{"formula": "Cu3VSe2S2", "sg": "Cmm2", "xc": "HSE06 with spin-orbit coupling where it matters, over all directions", "mean electron mass [electron masses]": 2.20}